First-principles data

With transition-state theory on rev-vdW-DF2//r2SCAN+rVV10 (no better than guessing on published processes), we obtain for the initial uptake of bis(acetylacetonato)dioxomolybdenum with no inhibitor on bare W(110) against amorphous Si3N4 having 4.3 NH2 and 4.3 NH sites per nm² (precursor partial pressure 10 Pa) (remark: this method missed its lab check on sticking probabilities; first steps on ideal surfaces, not a film's selectivity; one patch of a glass that a learned potential made; the slab has a lower form; this approach missed its lab check on selectivity; uptake on Si3N4 may be too low; uptake on W(110) may be too high) a log10 of the uptake rate on W(110) over that on Si3N4 (150 °C) of 3.0, a log10 of the uptake rate on W(110) over that on Si3N4 (250 °C) of 3.8 and a log10 of the uptake rate on W(110) over that on Si3N4 (350 °C) of 4.2.